Simulation summary

## ordered Cs<sub>0.5</sub>Rb<sub>0.5</sub>NaCdO<sub>2</sub> (C2, monoclinic)
r²SCAN results
remark: doubtful: the cell and its end members may not have kept one structure
mixing enthalpy with respect to C2/c RbNaCdO<sub>2</sub> and C2/c CsNaCdO<sub>2</sub>: 3.866 meV atom⁻¹